DFT results

formula, case, method, result
CSiSnZr, "two-dimensional structure, on the lattice of PbSiCSn", PW91, DOS within ~0.2 eV of EF 1.202 states/eV per atom
fluorite zirconium(IV) oxide, at 10 GPa, mBJ, directionally averaged hole effective mass (harmonic mean) 0.744 m₀